First-principles data

Formula & Space group & System & experiment & Theory & Remark & Work function Φ [eV] \\
\hline
hafnium diboride (HfB$_{2}$) & - & (10$\bar{1}$1)-oriented slab, about 15 Å thick, with zirconium in place of the outermost hafnium & - & hybrid DFT (HSE06) & - & 4.09 \\
Ta$_{2}$NbRu & #225 & (110) face, film 13.5 angstroms in thickness & - & DFT (PBEsol) & - & 4.54 \\
WMo$_{9}$ & #123 & (101) face, film 9.2 angstroms in thickness & - & hybrid DFT (HSE06) & - & 3.72 \\
YCo2BGe & I4mm & (100) surface, 5.6 Å film & - & hybrid DFT (HSE06) & - & 4.15 \\
CoNi$_{2}$Cu & #166 & (11$\bar{2}$0) face, film 7.4 angstroms in thickness & - & r2SCAN+rVV10 & - & 4.38 \\
BaPdIn & #198 & (110) face, film 10.1 angstroms in thickness & - & DFT (LDA) & - & 2.78 \\
IrCu$_{3}$ & #166 & (11$\bar{2}$0) face, film 7.8 angstroms in thickness & - & r2SCAN+SOC & - & 4.46 \\
Y2Pt4InGa & P-3m1 & (10-10) surface, 7.7 Å film & - & hybrid DFT (HSE06) & doubtful & 3.83 \\
MgPd5Zn2 & I4/mmm & (100) surface, 8.2 Å film & - & vdW-DF-C09 & - & 4.36 \\
NbMoO$_{4}$ & #119 & (100) face, film 7.9 angstroms in thickness & - & hybrid DFT (HSE06) & - & 3.85 \\
CrCo$_{2}$Ge Heusler alloy & - & (110) face, film 8.0 angstroms in thickness & - & DFT (PBEsol) & - & 4.71 \\
Au$_{5}$Ag$_{6}$Cu & #71 & (001) face, film 6.0 angstroms in thickness & - & vdW-DF2 & - & 5.05 \\
RuPtNi$_{3}$Al$_{5}$ & #99 & (110) face, film 6.3 angstroms in thickness & - & vdW-DF2 & - & 4.95 \\
CeAl & - & (110)-oriented slab, about 9 Å thick, with yttrium in place of the outermost cerium & - & DFT (PBEsol) & - & 3.19 \\
Ir$_{4}$Zn$_{5}$ & - & (110)-oriented slab, thickness ≈ 11 Å, indexed as {100} in the underlying cubic cell & - & DFT (PBEsol) & - & 5.19 \\
CuTiGe & #62 & (010) face, film 7.6 angstroms in thickness & - & hybrid DFT (HSE06) & - & 4.31 \\
Ag$_{2}$ZnF$_{5}$ & #63 & (001) face, film 5.3 angstroms in thickness & - & MS-B86bl & - & 6.17 \\
ScTi$_{2}$Zn$_{6}$ & #191 & (10$\bar{1}$0) face, film 12.7 angstroms in thickness & - & DFT (r2SCAN) & - & 4.63 \\
Ca$_{4}$Au$_{2}$Ge & #166 & (0001) face, film 16.5 angstroms in thickness & - & DFT (PBEsol) & - & 2.64 \\
Zr2Rh2In & P4/mbm & (100) surface, 7.5 Å film & - & hybrid DFT (HSE06) & - & 3.50 \\
Sc$_{2}$N & #166 & (11$\bar{2}$0) face, film 9.6 angstroms in thickness & - & DFT (r2SCAN) & - & 3.19 \\
MgCo$_{4}$Ge$_{6}$ & #121 & (001) face, film 12.9 angstroms in thickness & - & HISS & - & 5.18 \\
Hf$_{8}$C$_{2}$N$_{3}$ & #12 & (100) face, film 10.5 angstroms in thickness & - & DFT (r2SCAN) & - & 4.87 \\
La$_{5}$P$_{4}$S & #139 & (100) face, film 8.4 angstroms in thickness & - & hybrid DFT (HSE06) & - & 2.57 \\
Ba$_{3}$Al$_{2}$GeSi & - & (100)-oriented slab, approximately 11 Å thick, indexed in the unit cell of the ordered structure & - & hybrid DFT (HSE06) & - & 3.08 \\
ScRu4Sn3 & I4/mmm & (100) surface, 6.7 Å film & - & DFT (r2SCAN) & - & 4.49 \\
Sc2Si3 & Fdd2 & (100) surface, 4.5 Å film & - & hybrid DFT (HSE06) & - & 3.24 \\
VMo$_{3}$ & #71 & (010) face, film 10.9 angstroms in thickness & - & DFT (PBEsol) & - & 4.66 \\
Sc5SiS4 & I4/m & (110) surface, 17.5 Å film & - & MS-B86bl & - & 2.40 \\
Ti$_{5}$MnPt$_{6}$ & #71 & (001) face, film 11.8 angstroms in thickness & - & DFT (r2SCAN) & doubtful & 4.38 \\
tin (Sn) & #205 & (110) face, film 4.2 angstroms in thickness & Sn (γ): work function 4.38 eV (outgassed surface, photoelectric threshold) & hybrid DFT (HSE06) & doubtful: the cells may differ in a second way, such as a distortion that only some of them made, so their differences needn't come from the stated change & 4.64 \\
Ca2PtAu & P4/mmm & (110) surface, 12.4 Å film & - & DFT (r2SCAN) & - & 2.90 \\